{"formula": "CsHgVBr6", "sg": "C2", "xc": "r2SCAN+U+rVV10", "net magnetic moment μ [μ_B/atom]": 0.00}
{"formula": "CuNbS2", "sg": "P63/mmc", "xc": "DFT (r2SCAN)", "distance to the convex hull [meV atom⁻¹]": 86, "E_coh [eV/atom]": 4.98, "density [g/cm³]": 5.10}
{"formula": "Cs₂AcScTe₄", "sg": "P2/m, no. 10", "xc": "DFT (r2SCAN)", "r2SCAN-calculated gap in the absence of spin-orbit effects [eV]": 1.49}
{"formula": "C₂₂H₂₇Cl₂NSn", "sg": "C2, no. 5", "xc": "r2SCAN+rVV10", "mean Bader atomic volume of nitrogen [Å³]": 7.3, "mean Bader atomic volume of hydrogen [Å³]": 6.5, "mean Bader atomic volume of tin [Å³]": 16.6, "mean Bader atomic volume of carbon [Å³]": 11.3, "mean Bader atomic volume of chlorine [Å³]": 33.5}